rhombohedral CdBe₄S₄Se (R3m, no. 160)
functional: PET-MAD-S 1.6 (machine-learned potential)
isotropic shear modulus μ (Hill approximation): 42.79 GPa
Young's modulus (Voigt–Reuss–Hill average): 108.8 GPa
single-crystal elastic constant C11: 131.5 GPa
single-crystal elastic constant C12: 46.58 GPa
single-crystal elastic constant C13: 44.00 GPa
single-crystal elastic constant C33: 190.2 GPa

tetragonal Ti₃Ru₂Au (P4/mmm, no. 123)
functional: PET-OMAD-S (machine-learned potential)
isotropic shear modulus μ (Hill approximation): 67.87 GPa
Young's modulus (Voigt–Reuss–Hill average): 180.6 GPa
single-crystal elastic constant C11: 299.4 GPa
single-crystal elastic constant C12: 107.8 GPa
single-crystal elastic constant C13: 141.2 GPa
single-crystal elastic constant C33: 227.1 GPa

cubic LiNbOsSi (F4̄3m, no. 216)
functional: LDA
isotropic shear modulus μ (Hill approximation): 98.87 GPa
Young's modulus (Voigt–Reuss–Hill average): 257.4 GPa
single-crystal elastic constant C11: 297.0 GPa
single-crystal elastic constant C12: 176.5 GPa
single-crystal elastic constant C44: 137.8 GPa
ν (Hill average): 0.302

tetragonal ZrHfGa₆ (P4/mmm, no. 123)
functional: PET-OMat-S (machine-learned potential)
isotropic shear modulus μ (Hill approximation): 35.20 GPa
Young's modulus (Voigt–Reuss–Hill average): 93.57 GPa
single-crystal elastic constant C11: 139.6 GPa
single-crystal elastic constant C12: 66.85 GPa
single-crystal elastic constant C13: 67.87 GPa
single-crystal elastic constant C33: 136.3 GPa

tetragonal Ta₈AlGaGe₂ (P422, no. 89)
functional: PET-OMat-S (machine-learned potential)
isotropic shear modulus μ (Hill approximation): 92.83 GPa
Young's modulus (Voigt–Reuss–Hill average): 239.4 GPa
maximum phonon frequency at Γ (simulation cell): 397.9 1/cm
energy relative to the composition-weighted average of Ta₄AlGe and Ta₄GaGe in their I422 forms: 0.078 meV per atom
ν (Hill average): 0.290
polycrystalline longitudinal sound velocity: 4.786 km s⁻¹

TiRhZn (C2/c)
functional: PET-OMat-S (machine-learned potential)
isotropic shear modulus μ (Hill approximation): 48.53 GPa
Young's modulus (Voigt–Reuss–Hill average): 131.4 GPa
ν (Hill average): 0.354
polycrystalline longitudinal sound velocity: 5.146 km s⁻¹
transverse wave speed cT in a polycrystalline solid: 2.448 km s⁻¹
elastic Debye temperature θD: 334.1 K

K4InI3Br2 (C2/m)
functional: PET-MAD-S 1.6+D3(BJ) (machine-learned potential)
isotropic shear modulus μ (Hill approximation): 7.12 GPa
Young's modulus (Voigt–Reuss–Hill average): 18.43 GPa
maximum phonon frequency at Γ (simulation cell): 135.5 1/cm
energy relative to the composition-weighted average of K₄InBr₅ and K₄InI₅ in their I4/m forms: 8.065 meV per atom
ν (Hill average): 0.294
polycrystalline longitudinal sound velocity: 2.677 km s⁻¹

Ti3NbMoAl (I4/mmm)
functional: PET-MAD-S 1.6 (machine-learned potential)
isotropic shear modulus μ (Hill approximation): 19.56 GPa
Young's modulus (Voigt–Reuss–Hill average): 55.81 GPa
single-crystal elastic constant C11: 181.9 GPa
single-crystal elastic constant C12: 91.09 GPa
single-crystal elastic constant C13: 106.0 GPa
single-crystal elastic constant C33: 173.5 GPa

trigonal GaBP₂ (P3m1, no. 156)
functional: PET-OMAD-S+D3(BJ) (machine-learned potential)
isotropic shear modulus μ (Hill approximation): 66.90 GPa
Young's modulus (Voigt–Reuss–Hill average): 167.9 GPa
single-crystal elastic constant C11: 195.5 GPa
single-crystal elastic constant C12: 64.97 GPa
single-crystal elastic constant C13: 55.44 GPa
single-crystal elastic constant C33: 298.0 GPa

half-Heusler TaPtGa
functional: GGA-PBEsol
isotropic shear modulus μ (Hill approximation): 75.62 GPa
Young's modulus (Voigt–Reuss–Hill average): 200.9 GPa
single-crystal elastic constant C11: 262.2 GPa
single-crystal elastic constant C12: 161.4 GPa
single-crystal elastic constant C44: 99.26 GPa

monoclinic In₄AlAs₂Sb₃ (Cm, no. 8)
functional: MACE-MPA-0+D3(BJ) (machine-learned potential)
isotropic shear modulus μ (Hill approximation): 19.04 GPa
Young's modulus (Voigt–Reuss–Hill average): 50.74 GPa
maximum phonon frequency at Γ (simulation cell): 307.0 1/cm
ν (Hill average): 0.332
empirical Vickers hardness estimate: 2.875 GPa
polycrystalline longitudinal sound velocity: 3.747 km s⁻¹

rhombohedral BeZn₄S₃Te₂ (R3m, no. 160)
functional: PET-OMat-S (machine-learned potential)
isotropic shear modulus μ (Hill approximation): 26.12 GPa
Young's modulus (Voigt–Reuss–Hill average): 67.91 GPa
single-crystal elastic constant C11: 89.27 GPa
single-crystal elastic constant C12: 40.76 GPa
single-crystal elastic constant C13: 32.57 GPa
single-crystal elastic constant C33: 120.8 GPa

Cu2CdGeS2Te2 (Fmm2)
functional: GGA-PBEsol
isotropic shear modulus μ (Hill approximation): 23.13 GPa
Young's modulus (Voigt–Reuss–Hill average): 61.84 GPa
ν (Hill average): 0.337
polycrystalline longitudinal sound velocity: 4.094 km s⁻¹
transverse wave speed cT in a polycrystalline solid: 2.030 km s⁻¹
elastic Debye temperature θD: 237.3 K

cubic Ba₂GaNbO₆ (Fm3̄m, no. 225)
functional: GGA-PBEsol
isotropic shear modulus μ (Hill approximation): 89.84 GPa
Young's modulus (Voigt–Reuss–Hill average): 228.5 GPa
single-crystal elastic constant C11: 255.7 GPa
single-crystal elastic constant C12: 122.1 GPa
single-crystal elastic constant C44: 109.5 GPa

tetragonal LaRhGa₆ (P4/mmm, no. 123)
functional: PET-OMAD-S (machine-learned potential)
isotropic shear modulus μ (Hill approximation): 25.20 GPa
Young's modulus (Voigt–Reuss–Hill average): 68.46 GPa
single-crystal elastic constant C11: 111.8 GPa
single-crystal elastic constant C12: 59.73 GPa
single-crystal elastic constant C13: 69.49 GPa
single-crystal elastic constant C33: 103.6 GPa

orthorhombic InGa₃AlAs₅ (Imm2, no. 44)
functional: PET-OMat-S (machine-learned potential)
isotropic shear modulus μ (Hill approximation): 33.85 GPa
Young's modulus (Voigt–Reuss–Hill average): 84.90 GPa
ν (Hill average): 0.254
empirical Vickers hardness estimate: 5.111 GPa
polycrystalline longitudinal sound velocity: 4.604 km s⁻¹
transverse wave speed cT in a polycrystalline solid: 2.643 km s⁻¹

Hg3Al3S3IBr2 (P31m)
functional: PET-OMat-S+D3(BJ) (machine-learned potential)
isotropic shear modulus μ (Hill approximation): 11.09 GPa
Young's modulus (Voigt–Reuss–Hill average): 28.02 GPa
maximum phonon frequency at Γ (simulation cell): 498.4 1/cm
ν (Hill average): 0.264

tetragonal Ga₃BN₂P₂ (P4̄m2, no. 115)
functional: PET-OMAD-S (machine-learned potential)
isotropic shear modulus μ (Hill approximation): 77.46 GPa
Young's modulus (Voigt–Reuss–Hill average): 196.1 GPa
single-crystal elastic constant C11: 232.8 GPa
single-crystal elastic constant C12: 72.50 GPa
single-crystal elastic constant C13: 106.6 GPa
single-crystal elastic constant C33: 220.8 GPa

trigonal AgTlSnF₆ (P312, no. 149)
functional: GGA-PBEsol
isotropic shear modulus μ (Hill approximation): 6.20 GPa
Young's modulus (Voigt–Reuss–Hill average): 17.14 GPa
single-crystal elastic constant C11: 45.15 GPa
single-crystal elastic constant C12: 36.27 GPa
single-crystal elastic constant C13: 17.57 GPa
single-crystal elastic constant C33: 20.42 GPa

tetragonal Mo₃Cu₂ (I4/mmm, no. 139)
functional: SevenNet-l3i5 (machine-learned potential)
remark: doubtful: it relaxed to a cell whose proportions differ from the given one's by over 8%
isotropic shear modulus μ (Hill approximation): 55.90 GPa
Young's modulus (Voigt–Reuss–Hill average): 154.4 GPa
single-crystal elastic constant C11: 251.9 GPa
single-crystal elastic constant C12: 205.6 GPa
single-crystal elastic constant C13: 193.2 GPa
single-crystal elastic constant C33: 265.3 GPa

trigonal WHfNbO₆ (P312, no. 149)
functional: PET-OMat-S (machine-learned potential)
isotropic shear modulus μ (Hill approximation): 81.25 GPa
Young's modulus (Voigt–Reuss–Hill average): 212.3 GPa
single-crystal elastic constant C11: 343.3 GPa
single-crystal elastic constant C12: 171.6 GPa
single-crystal elastic constant C13: 130.7 GPa
single-crystal elastic constant C33: 191.3 GPa

Ca3AgAl3Sn2 (P-62m)
functional: PET-OMAD-S (machine-learned potential)
isotropic shear modulus μ (Hill approximation): 35.27 GPa
Young's modulus (Voigt–Reuss–Hill average): 86.71 GPa
single-crystal elastic constant C11: 91.66 GPa
single-crystal elastic constant C12: 33.25 GPa
single-crystal elastic constant C13: 33.26 GPa
single-crystal elastic constant C33: 97.64 GPa

cubic V₃Mo₅ (Im3̄m, no. 229)
functional: PET-OMat-S (machine-learned potential)
isotropic shear modulus μ (Hill approximation): 71.65 GPa
Young's modulus (Voigt–Reuss–Hill average): 194.6 GPa
single-crystal elastic constant C11: 378.8 GPa
single-crystal elastic constant C12: 154.0 GPa
single-crystal elastic constant C44: 52.57 GPa
ν (Hill average): 0.358

triclinic MoW₃O₁₂ (P1, no. 1)
functional: HSE
isotropic shear modulus μ (Hill approximation): 35.74 GPa
Young's modulus (Voigt–Reuss–Hill average): 88.64 GPa
maximum phonon frequency at Γ (simulation cell): 1102 1/cm
energy relative to the composition-weighted average of WO₃ and MoO₃ in their P21/c forms: 3.457 meV per atom
ν (Hill average): 0.240
polycrystalline longitudinal sound velocity: 4.058 km s⁻¹

rhombohedral NiAlPSe (R3m, no. 160)
functional: PET-OMat-S (machine-learned potential)
isotropic shear modulus μ (Hill approximation): 21.28 GPa
Young's modulus (Voigt–Reuss–Hill average): 58.65 GPa
single-crystal elastic constant C11: 131.2 GPa
single-crystal elastic constant C12: 65.70 GPa
single-crystal elastic constant C13: 59.56 GPa
single-crystal elastic constant C33: 99.38 GPa

tetragonal Pb₂SnSSe₂ (I4mm, no. 107)
functional: GGA-PBEsol
isotropic shear modulus μ (Hill approximation): 29.88 GPa
Young's modulus (Voigt–Reuss–Hill average): 75.93 GPa
single-crystal elastic constant C11: 93.87 GPa
single-crystal elastic constant C12: 59.02 GPa
single-crystal elastic constant C13: 12.34 GPa
single-crystal elastic constant C33: 141.6 GPa

Sn3Ge3Se2Te4 (Cm)
functional: rVV10
isotropic shear modulus μ (Hill approximation): 18.67 GPa
Young's modulus (Voigt–Reuss–Hill average): 47.05 GPa
ν (Hill average): 0.260
polycrystalline longitudinal sound velocity: 3.177 km s⁻¹
transverse wave speed cT in a polycrystalline solid: 1.809 km s⁻¹
elastic Debye temperature θD: 192.4 K

orthorhombic B₃N₂P (Imm2, no. 44)
functional: SOGGA11
isotropic shear modulus μ (Hill approximation): 253.1 GPa
Young's modulus (Voigt–Reuss–Hill average): 585.2 GPa
ν (Hill average): 0.156
empirical Vickers hardness estimate: 38.21 GPa
polycrystalline longitudinal sound velocity: 13.59 km s⁻¹

B3AlPSb3 (R3m)
functional: MACE-MPA-0 (machine-learned potential)
isotropic shear modulus μ (Hill approximation): 30.29 GPa
Young's modulus (Voigt–Reuss–Hill average): 82.25 GPa
single-crystal elastic constant C11: 126.7 GPa
single-crystal elastic constant C12: 59.52 GPa
single-crystal elastic constant C13: 89.57 GPa
single-crystal elastic constant C33: 167.8 GPa

cubic CaHg₃F₈ (Pm3̄m, no. 221)
functional: PET-MAD-S 1.6 (machine-learned potential)
isotropic shear modulus μ (Hill approximation): 25.28 GPa
Young's modulus (Voigt–Reuss–Hill average): 69.81 GPa
maximum phonon frequency at Γ (simulation cell): 378.5 1/cm
energy relative to the composition-weighted average of CaF₂ and HgF₂ in their Fm3̄m forms: -3.024 meV per atom
ν (Hill average): 0.381
polycrystalline longitudinal sound velocity: 4.102 km s⁻¹

cubic YLu₃Ni₄Sb₄ (P4̄3m, no. 215)
functional: PET-OMat-S (machine-learned potential)
isotropic shear modulus μ (Hill approximation): 64.11 GPa
Young's modulus (Voigt–Reuss–Hill average): 155.8 GPa
maximum phonon frequency at Γ (simulation cell): 209.3 1/cm
energy relative to the composition-weighted average of YNiSb and LuNiSb in their F4̄3m forms: 1.466 meV per atom
ν (Hill average): 0.215
polycrystalline longitudinal sound velocity: 4.440 km s⁻¹

tetragonal AgCu₂AsTe₄ (I4̄2m, no. 121)
functional: HSE
isotropic shear modulus μ (Hill approximation): 20.46 GPa
Young's modulus (Voigt–Reuss–Hill average): 53.87 GPa
single-crystal elastic constant C11: 66.10 GPa
single-crystal elastic constant C12: 41.06 GPa
single-crystal elastic constant C13: 40.55 GPa
single-crystal elastic constant C33: 63.57 GPa